First-principles data

HSE06 run on Ra2YCo3O7 in P2/m finished: calculated E_gap = 0.00 eV
HSE06 run on Tl₄La₃PuS₈ in R-3m finished: calculated E_gap = 2.52 eV
HSE06 run on BaNiPuS₄ in P-1 finished: calculated E_gap = 0.76 eV
HSE06 run on MgV₅O₁₀ in P1 finished: calculated E_gap = 1.70 eV
HSE06 run on NiZr₆N₄ in Cmcm finished: calculated E_gap = 0.00 eV
HSE06 run on PbNpO₂(TeO₃)₂ in C2/m finished: calculated E_gap = 3.02 eV
GW (G₀W₀@r²SCAN) run on ZnAu₂F₈ in P2₁/c finished: calculated E_gap = 5.46 eV
r2SCAN run on Pd2CuGa6 in P-3m1 finished: calculated E_gap = 0.00 eV
r²SCAN+U+rVV10 run on Cs₂CuFeBr₆ in I4/mmm finished: calculated E_gap = 0.35 eV
r2SCAN run on Mn₂FePd₅ in I4/mmm finished: calculated E_gap = 0.00 eV
r2SCAN run on Mn₂Ni₉Zn in P4/mmm finished: calculated E_gap = 0.00 eV
HSE06 run on K₄AsBr in I4₁/amd finished: calculated E_gap = 0.71 eV
HSE06 run on TlThBr₅ in Immm finished: calculated E_gap = 3.95 eV
HSE06 run on C10H6Cl6HgN2 in P-4b2 finished: calculated E_gap = 4.14 eV
r²SCAN+rVV10 run on K₂ReI₂Br₄ in C2/m finished: calculated E_gap = 1.74 eV
r2SCAN run on ordered Ba₀.₅Ca₀.₅Au₂Sn in R-3m finished: calculated E_gap = 0.00 eV